Q: What does SCAN give for tetragonal Lu2YLaO6 (P4/mmm)?
A: The hole mass (harmonic mean over directions) is 0.846 m_e.

Q: What does rev-vdW-DF2 give for trigonal CF2O3S2 (P3_121)?
A: The formation energy is -0.99 eV per atom.

Task: estimate the rVV10 result for C12H8AuN5O3 (C2).
Answer: volume 11.3 Å³ per atom

Task: estimate the HISS result for orthorhombic Sn3CuAgPd7 (Imm2) (on the lattice of Ni7AgCuSn3).
Answer: density of states within about 0.4 eV of the Fermi level 0.240 states/eV per atom

Q: What does DFT-HSE06 give for cubic Ru2CoSb (Fm-3m) (+1% biaxial strain in the (111) plane)?
A: The density of states within about 0.2 eV of the Fermi level is 0.283 states/eV per atom, the spin polarisation near the Fermi level is 50.03 % and the largest spin moment on one atom is 2.230 μB.

Task: estimate the DFT-r2SCAN result for tetragonal CsHI2 (I4/mcm) (-1.5% uniaxial strain along [100]).
Answer: mean electron effective mass 0.68 electron masses

Q: What does TPSS give for cubic molybdenum diphosphide (Pa-3)?
A: The density of states within about 0.4 eV of the Fermi level is 0.706 states/eV per atom, the spin polarisation near the Fermi level is 52.76 % and the largest spin moment on one atom is 1.723 μB.

Q: What does v2-sregTM give for tetragonal Pd5YSe (P4/mmm) (+1.5% uniaxial strain along [001])?
A: The reflectance at 589 nm is 52.92 %, the refractive index at 589 nm is 3.085, the extinction coefficient at 589 nm is 3.086, the refractive index at 193 nm is 1.415 and the extinction coefficient at 193 nm is 1.750.